We ran DFT-LDA on a neutral Na-on-Sn antisite defect in Na2CdSnO4 [#10] (32-atom cell, chemical potentials of the pure elements) (remark: doubtful: it includes the strain energy of another functional's geometry) and found that its formation energy E_f is 4.69 eV.
When a neutral Pt vacancy defect in TiPtS3Se [#8] (36-atom cell, chemical potentials of the pure elements) is calculated with rVV10, the formation energy E_f is 2.58 eV.
When a neutral Cu vacancy in CaNiCuSi2 [I-4m2] (25-atom cell, from the pure elements) is calculated with r²SCAN, the formation energy E_f is 1.18 eV.
When a neutral Zn-on-Ga antisite defect in ordered Mg0.75Zn0.25Ga [#2] (32-atom cell, chemical potentials of the pure elements) is calculated with r²SCAN, the formation energy E_f is -0.02 eV.
When a neutral B vacancy in Na3BS3 [C2/c] (28-atom cell, from the pure elements) is calculated with HSE (remark: doubtful: it includes the strain energy of another functional's geometry), the formation energy E_f is 3.07 eV.
When a neutral O vacancy defect (site 2 of 2) in double perovskite Pb2CoTeO6 [#12] (30-atom cell, chemical potentials of the pure elements) is calculated with r2SCAN+rVV10, the formation energy E_f is 2.58 eV.
When a neutral C vacancy defect (next to 3 Si and 1 W) in WTiSi3C5 [#156] (40-atom cell, chemical potentials of the pure elements) is calculated with GGA-PBEsol, the formation energy E_f is 1.33 eV.
We ran r2SCAN+rVV10 on a neutral H interstitial defect in HfNbTi3C5 [#160] (40-atom cell, chemical potentials of the pure elements) and found that its formation energy E_f is 0.85 eV.
When a neutral As vacancy defect (site 2 of 2) in Sr8AuAs5 [#82] (28-atom cell, chemical potentials of the pure elements) is calculated with TM (remark: doubtful: it includes the strain energy of another functional's geometry), the formation energy E_f is 3.14 eV.
When a neutral Pt vacancy defect (next to 6 Au and 6 Pt) in Pt3Au2 [#164] (35-atom host supercell, Au-rich regime) is calculated with OFR2 (remark: doubtful: it includes the strain energy of another functional's geometry), the formation energy E_f is 1.30 eV.
We ran GGA-PBEsol on a neutral In vacancy defect in Sr2In2Bi2As [#12] (28-atom cell, chemical potentials of the pure elements) and found that its formation energy E_f is 0.81 eV.
When a neutral Mn-on-Ge antisite (10-fold site) in Mn12Ge5 [R32] (34-atom cell, Mn-rich) is calculated with PET-OMat-S (machine-learned potential), the formation energy E_f is 0.69 eV.
We ran r²SCAN on a neutral Ga vacancy defect in Mg3Pd2AuGa3 [#189] (27-atom cell, chemical potentials of the pure elements) (remark: doubtful) and found that its formation energy E_f is 1.07 eV.
When a neutral Al-on-Sc antisite defect (site 1 of 3) in ordered Sc0.5Al0.5N [#99] (48-atom cell, chemical potentials of the pure elements) is calculated with r²SCAN, the formation energy E_f is 1.22 eV.
When a neutral Cu interstitial defect in Cs2AgAs [#63] (32-atom cell, chemical potentials of the pure elements) is calculated with r²SCAN (remark: doubtful), the formation energy E_f is 1.87 eV.
We ran LAK on a neutral Al vacancy (site 2 of 3) in CuAl5 [P-6m2] (24-atom cell, Cu-rich) (remark: doubtful: it includes the strain energy of another functional's geometry) and found that its formation energy E_f is 0.55 eV.
When a neutral Ti-on-Mn antisite in TiMnRuSi [F-43m] (32-atom cell, from the pure elements) is calculated with r2SCAN+rVV10, the formation energy E_f is 0.30 eV.
We ran GGA-PBEsol on a neutral P vacancy (site 2 of 3) in Ga8P6AsSb [Amm2] (32-atom cell, from the pure elements) and found that its formation energy E_f is 3.50 eV.
We ran MACE-MPA-0 (machine-learned potential) on a neutral S vacancy defect (next to 6 Pb) in MgPb3S4 [#166] (32-atom cell, chemical potentials of the pure elements) and found that its formation energy E_f is 1.85 eV.
When a neutral Cr vacancy in Ti4CrPd3 [P4/mmm] (32-atom cell, from the pure elements) is calculated with SevenNet-0 (machine-learned potential), the formation energy E_f is 1.67 eV.
We ran r2SCAN-L on a neutral Al vacancy (4-fold site) in SrMgAl3 [I-4m2] (45-atom cell, from the pure elements) (remark: doubtful: it includes the strain energy of another functional's geometry) and found that its formation energy E_f is 1.97 eV.
We ran vdW-DF-cx on a neutral Ir vacancy in IrB3 [P-6m2] (72-atom cell, Ir-rich) (remark: doubtful: it includes the strain energy of another functional's geometry) and found that its formation energy E_f is 0.26 eV.
When a neutral Ti-on-Sn antisite (site 1 of 2) in TiSn2PtSe8 [P1] (24-atom cell, from the pure elements) is calculated with GAM (remark: doubtful: it includes the strain energy of another functional's geometry), the formation energy E_f is -0.85 eV.
When a neutral Nb-on-Zr antisite defect (site 3 of 3) in Zr6NbMoC8 [#12] (48-atom cell, chemical potentials of the pure elements) is calculated with optPBE-vdW (remark: doubtful: it includes the strain energy of another functional's geometry), the formation energy E_f is 0.68 eV.